Calculated properties

Within r2SCAN+rVV10, K4Al3F13 (C2/m) (no spin) is found to have a calculated minimum direct band gap of 7.55 eV.
Bi₂Si₂Se₃I₂ (P-3m1) (temperature: 300) was studied in Boltzmann equation in PET-MAD (on a structure that the potential relaxed and DFT didn't), where its average phonon thermal conductivity at 300 K from Boltzmann transport with an ML potential equals 3.80 W/(m·K), its highest principal lattice thermal conductivity at 300 K from the Peierls–Boltzmann equation with a machine-learned force field equals 5.50 W/(m·K), its Tr(κL)/3 of the isotope-pure crystal at 300 K from the phonon Boltzmann equation with an ML interatomic potential equals 3.80 W/(m·K), its mode-averaged relative phonon linewidth ⟨Γ/ω⟩ (MLFF + BTE, 300 K) equals 3.1 % and its phonon mean free path at 50% cumulative lattice thermal conductivity at 300 K (BTE, machine-learning potential) equals 18.0 nm.
Within r2SCAN+rVV10, Na₂CdTiS₄ (I-4) is found to have a magnetization M of 0.00 Bohr magnetons per atom.
Within r2SCAN+rVV10, Lu2IrSi3 (P6/mmm) is found to have an atomic volume of 18.0 Å³/atom.
Within HSE06 with spin-orbit coupling, ThAg₂As₂ (P-3m1) is found to have a calculated bandgap energy of 1.14 eV.
Ba3PtTe2 (Immm) was studied in r2SCAN+rVV10, where its atomic volume equals 39.4 Å³/atom.
LiLaTe₂ (R-3m) was studied in r2SCAN+rVV10, where its volumetric mass density equals 5.30 g cm⁻³, its energy above the lowest-energy combination of other phases equals 33 meV/atom and its E_coh equals 4.30 eV/atom.
Within derived from G₀W₀@r2SCAN, Li₂Cd₃SiAs₄ (I-42m) (start: r²SCAN) is found to have a calculated absolute deviation of the G₀W₀ quasiparticle gap from 0.8 eV of 0.15 eV.
Within r2SCAN+rVV10, Na2LuInO4 (C2/m) is found to have a volumetric mass density of 6.60 g cm⁻³, an energy above the lowest-energy combination of other phases of 21 meV/atom and an E_coh of 5.11 eV/atom.
LiLu(CN2)2 (C2/m) was studied in DFT (r2SCAN), where its static εr equals 13.7.
Cs₂SeBr₆ (cesium hexabromoselenate(IV)) (Fm-3m) was studied in time-dependent LDA, where its main EELS peak energy (TDDFT) equals 20.6 eV.
Within a fit to the RPA's screening (on r2SCAN's bands), KSnAs (P63mc) is found to have a range-separation parameter μ of 1.11 Å⁻¹.